hydroxylated (101) surface of α-cristobalite SiO$_2$, 4.9 OH nm⁻², all single silanols, reaction O-Hf(C5H5)(NMe2)2* + H2O + H2O → O-Hf(C5H5)(NMe2)(OH)* + HNMe2 + H2O (co-reactant's ligand exchange; following O-H* + HfCp(NMe2)3 → O-Hf(C5H5)(NMe2)2* + HNMe2; the grafted Hf is bonded to one O of the surface), 1.63 nm² supercell; HSE06-D3(BJ)//r2SCAN+rVV10 (remark: r2SCAN+rVV10 missed its lab check on barriers); activation energy with respect to the adsorbed reactant: 0.06 eV; saddle-point energy relative to the separated reactants: -0.42 eV; reverse activation barrier measured from the adsorbed final state: 0.89 eV; energetic span δE, max(E$_j$ − E$_i$) with state j after state i, desorption included: 0.81 eV
CH$_2$NC on Co(0001); r2SCAN+rVV10//rev-vdW-DF2 (remark: the same calculation in rev-vdW-DF2 missed its lab check); formation energy relative to CH$_4$(g), NH$_3$(g) and H$_2$(g): 3.91 eV
ZrO$_2$:Mg (Pca2₁, 3.12% cation-site substitution, 1.56% of O sites vacant for charge balance), (111) film, -1% biaxial strain, one Zr$_{31}$MgO$_{63}$ SQS; LDA (remark: not checked against measurements); ⟨ε^S⟩, static relative permittivity: 24.0; static dielectric constant normal to the film at fixed strain: 24.9; mean optical dielectric constant: 5.41; long-axis (a) static dielectric constant, strain-clamped: 20.5; b-axis static k value at fixed strain: 25.3; static dielectric constant along the polar c axis at fixed strain: 26.3
bare NiAl(110) versus amorphous HfO$_2$ with 6.7 OH per nm², initial uptake of MoO2Cl2 with no inhibitor, 10 Pa precursor partial pressure; transition-state theory on rev-vdW-DF2//r2SCAN+rVV10 (no better than guessing on published processes) (remark: this method missed its lab check on sticking probabilities; first steps on ideal surfaces, not a film's selectivity; one patch of a glass that a learned potential made; this approach missed its lab check on selectivity; uptake on NiAl(110) may be too high); log10 of the uptake rate on NiAl(110) over that on HfO$_2$ at 250 °C: 0.0